Calculated properties

At the MACE-MPA-0 (machine-learned potential) level, neutral Sn on the Si site in SnGe3Si2N8 (space group Imm2) (pure-element reservoirs, 28-atom supercell) shows an E_form of 3.11 eV.
At the PBE level, Na3LiI4 (space group Pm-3m) (remark: doubtful: it includes the strain energy of another functional's geometry) shows an excess enthalpy over a mechanical mixture of Fm-3m NaI and Fm-3m LiI of 16.67 meV/atom.
According to PBE, the (100) surface of PtAu5 (space group C2/m) (7.1 Å film) has a work function Φ of 5.26 eV.
According to PET-OMAD-S (machine-learned potential), a (11-20)-oriented surface of Ga2In2P3As (space group R3m) (4.1 Å thick) has a surface formation energy of 0.55 J/m2.